compound	symmetry	case	theory	remark	peak τ-scaled power factor σS²/τ at room temperature [×10¹⁰ W/(m K² s)]	peak τ-scaled power factor σS²/τ at 600 K [×10¹⁰ W/(m K² s)]	peak τ-scaled power factor σS²/τ at 900 K [×10¹⁰ W/(m K² s)]
rubidium monofluorophosphate	Pnma	hole-type charge carriers	r2SCAN + spin-orbit coupling	The holes are so heavy that they may hop rather than move in bands, which the calculation assumes	7.8	8.1	6.7